With r²SCAN, we obtain for monoclinic Zn$_{2}$MoTc$_{2}$N$_{6}$ in Cm a volume of 10 Å3/atom. With r2SCAN+DMFT at 600 K with a fixed double counting, paramagnetic, we obtain for rhombohedral Co$_{8}$Ge in R$\bar{3}$ (double counting: fixed, bands: r2scan, kelvin: 600) a theoretical paramagnetic-phase band gap from dynamical mean-field theory of 0.0 eV. With r²SCAN, we obtain for IrZn4C3 in P-1 a density of 7.99 g/cm^3, a ΔE vs. competing phases of 61 meV/atom, an energy of cohesion of 4.58 eV atom⁻¹ and a Fermi-level density of states of 0.20 per eV per atom. Calculations on rhombohedral Li$_{7}$NiPd$_{12}$B$_{4}$ in R3 with r²SCAN yield a density of 7.68 g/cm^3, a ΔE vs. competing phases of 34 meV/atom, an energy of cohesion of 4.13 eV atom⁻¹ and a Fermi-level density of states of 0.38 per eV per atom. With AMSET (on r2SCAN's bands), we obtain for tetragonal Mg$_{5}$Sn$_{3}$Ge$_{2}$P$_{10}$ in I$\bar{4}$ (light: 450, lifetime: 1, gap: HSE06, bands: semilocal) a μ$_{e}$ in the photovoltaic cell of 168.3 cm² V⁻¹ s⁻¹ and a hole mobility in the cell of 118.7 cm² V⁻¹ s⁻¹. Calculations on monoclinic NiTi$_{6}$N$_{7}$ in P2$_{1}$/m with r²SCAN yield a density of 5.27 g/cm^3, a ΔE vs. competing phases of 68 meV/atom, an energy of cohesion of 6.37 eV atom⁻¹ and a Fermi-level density of states of 0.32 per eV per atom. Calculations on tetragonal Mg$_{3}$Mn$_{2}$N$_{4}$ in P4$_{2}$/n with r²SCAN yield a magnetic moment of 0.0 μ_B/atom. With r2SCAN+rVV10, we obtain for orthorhombic Ag$_{2}$HfGeO$_{5}$ in Pnma a volume of 12 Å3/atom.